{"formula": "baddeleyite-type HfO2", "case": "Al-W pair (Al_Hf–W_Hf), charge 0, spin 1/2, about C1 symmetry, nucleus: O with 1 W at 1.96 Å and 2 Hf at 2.13 to 2.17 Å, 1.96 Å from the atom with the most spin", "xc": "DD-PBE0 on HSE06 geometries", "¹⁷O hyperfine coupling (Axx + Ayy + Azz)/3 [MHz]": 0.66, "anisotropic ¹⁷O hyperfine coupling constant b (A∥ = a + 2b) [MHz]": -7.20, "¹⁷O quadrupolar coupling constant CQ [MHz]": -3.69, "net unpaired spin inside the atomic Voronoi polyhedron [electrons]": 0.045}
{"formula": "alpha-Al2O3", "sg": "R-3c, rhombohedral", "case": "Ni substituting for Al, charge 0, spin 1/2, about C1 symmetry, nucleus: O with 1 Ni at 1.87 Å and 3 Al at 1.87 to 2.00 Å, 1.87 Å from the atom with the most spin", "xc": "HSE06 hybrid DFT", "¹⁷O hyperfine coupling (Axx + Ayy + Azz)/3 [MHz]": 1.48, "anisotropic ¹⁷O hyperfine coupling constant b (A∥ = a + 2b) [MHz]": 5.35, "¹⁷O quadrupolar coupling constant CQ [MHz]": -5.69, "electric field gradient asymmetry parameter": 0.57, "net unpaired spin inside the atomic Voronoi polyhedron [electrons]": -0.041, "net s-electron spin within the atom's projector augmented-wave sphere [electrons]": -0.001}
{"formula": "alpha-quartz SiO2", "sg": "P3221, trigonal", "case": "Ga-Ga pair (Ga_Si–Ga_Si), charge -1, spin 1/2, about C1 symmetry, nucleus: O with 1 Si at 1.58 Å and 1 Ga at 1.78 Å, 2.91 Å from the atom with the most spin", "xc": "HSE06 hybrid DFT", "¹⁷O hyperfine coupling (Axx + Ayy + Azz)/3 [MHz]": -0.98, "anisotropic ¹⁷O hyperfine coupling constant b (A∥ = a + 2b) [MHz]": -4.45, "¹⁷O quadrupolar coupling constant CQ [MHz]": -5.12, "electric field gradient asymmetry parameter": 0.49, "net unpaired spin inside the atomic Voronoi polyhedron [electrons]": 0.023, "net p-electron spin within the atom's projector augmented-wave sphere [electrons]": 0.021}
{"formula": "monoclinic Ga2O3", "case": "Be-In pair (Be_Ga–In_Ga), charge 0, spin 1/2, on the Ga site with 4 O at a mean 1.84 Å and the Ga site with 6 O at a mean 2.00 Å, about C1 symmetry, nucleus: O with 1 Be at 1.84 Å, 1 Ga at 2.10 Å and 1 In at 2.22 Å, with the most spin", "xc": "DD-PBE0 on HSE06 geometries", "¹⁷O hyperfine coupling (Axx + Ayy + Azz)/3 [MHz]": -51.7, "anisotropic ¹⁷O hyperfine coupling constant b (A∥ = a + 2b) [MHz]": -132, "¹⁷O quadrupolar coupling constant CQ [MHz]": -14.1, "net unpaired spin inside the atomic Voronoi polyhedron [electrons]": 0.900}
{"formula": "monoclinic ZrO2", "sg": "P21/c, monoclinic", "case": "Co substituting for Zr, charge -2, spin 3/2, about C1 symmetry, nucleus: O with 3 Zr at 2.11 to 2.21 Å and 1 Co at 2.23 Å, 2.23 Å from the atom with the most spin", "xc": "HSE06 hybrid DFT", "¹⁷O hyperfine coupling (Axx + Ayy + Azz)/3 [MHz]": -9.28, "anisotropic ¹⁷O hyperfine coupling constant b (A∥ = a + 2b) [MHz]": -1.94, "¹⁷O quadrupolar coupling constant CQ [MHz]": -0.72, "electric field gradient asymmetry parameter": 0.42, "net unpaired spin inside the atomic Voronoi polyhedron [electrons]": 0.024, "net s-electron spin within the atom's projector augmented-wave sphere [electrons]": 0.003}
{"formula": "cubic Y2O3", "sg": "Ia-3", "case": "Co on Y's site, charge +2, spin 3, on the Y site with 6 O at a mean 2.28 Å, about C1 symmetry, nucleus: O with 1 Co at 1.83 Å and 3 Y at 2.40 to 2.46 Å, 1.83 Å from the atom with the most spin", "xc": "PBEsol on HSE06 geometries", "remark": "a lower, rearranged state exists", "¹⁷O hyperfine coupling (Axx + Ayy + Azz)/3 [MHz]": -9.75, "anisotropic ¹⁷O hyperfine coupling constant b (A∥ = a + 2b) [MHz]": -2.05, "¹⁷O quadrupolar coupling constant CQ [MHz]": -2.31, "net unpaired spin inside the atomic Voronoi polyhedron [electrons]": 0.392}
{"formula": "HfZrO4", "sg": "Pc, monoclinic", "case": "N-Sc pair (N_O–Sc_Hf), polar orthorhombic phase, Hf and Zr in alternate (001) planes, charge +1, spin 1/2, on the O site with 2 Hf and 1 Zr at a mean 2.11 Å, about C1 symmetry, nucleus: O with 2 Zr at 2.04 to 2.15 Å and 1 Hf at 2.09 Å, 2.58 Å from the atom with the most spin", "xc": "r2SCAN on HSE06 geometries", "remark": "in a test radical the isotropic part was over 25% off the all-electron value", "¹⁷O hyperfine coupling (Axx + Ayy + Azz)/3 [MHz]": -11.0, "anisotropic ¹⁷O hyperfine coupling constant b (A∥ = a + 2b) [MHz]": -5.62}
{"formula": "argutite (GeO2)", "case": "As-vacancy pair (As_Ge–V_O), charge 0, spin 1/2, about Cs symmetry, nucleus: O with 1 As at 1.90 Å and 2 Ge at 1.90 to 1.95 Å, 4.38 Å from the atom with the most spin", "xc": "r2SCAN on HSE06 geometries", "remark": "this charge is never the stable one; in a test radical the isotropic part was over 25% off the all-electron value", "¹⁷O hyperfine coupling (Axx + Ayy + Azz)/3 [MHz]": -17.6, "anisotropic ¹⁷O hyperfine coupling constant b (A∥ = a + 2b) [MHz]": -2.96}
{"formula": "anatase TiO2", "sg": "I41/amd", "case": "Ni on Ti's site, charge +1, spin 1/2, about Cs symmetry, nucleus: O with 3 Ti at 1.92 to 2.00 Å, 2.74 Å from the atom with the most spin, mean of 2 alike", "xc": "PBEsol on HSE06 geometries", "remark": "a lower, rearranged state exists", "¹⁷O hyperfine coupling (Axx + Ayy + Azz)/3 [MHz]": -5.57, "anisotropic ¹⁷O hyperfine coupling constant b (A∥ = a + 2b) [MHz]": -8.26, "¹⁷O quadrupolar coupling constant CQ [MHz]": -1.04, "net unpaired spin inside the atomic Voronoi polyhedron [electrons]": 0.052}